Q: What does r2SCAN, for the best-conducting or the mean polarisation give for CaCu2Si2 [I4/mmm]?
A: The lowest plasmon resonance energy (max-conductivity or avg. polarization) is 15.09 eV.